InTe (indium(II) telluride), ultrathin sheet, in the unit cell of InSe; DFT-PBE; electron affinity: 3.80 eV
GeSb2S4, sheet, on the lattice of GeSb2Se4; DFT (LDA) (remark: doubtful); work function: 6.29 eV
CsRbGe2I6 [Pm]; DFT-PBEsol; transverse speed of sound in a polycrystal: 0.858 km/s; elastic Debye temperature: 82.58 K
Si4GeC2Sn [Pm, #6], biaxial ε_∥ = +1.5%, (100) plane; optB88-vdW; volume: 17.5 Å³/atom
LaTaO4 (lanthanum orthotantalate) [P-4m2, #115]; DFT-PBEsol; formation energy: -2.98 eV/atom
Ge2SbAsTe5 [P3m1, #156]; HSE06@PBE (remark: doubtful: the k-points may have missed a band edge, or a crossing of bands); calculated band gap: 0.39 eV
Ta3VO10 [Pm, #6], 15 GPa; r2SCANh; calculated smallest direct gap: 2.913 eV
InFe3O6 [R3, #146]; PW91+U; mean electron effective mass: 2.88 m_e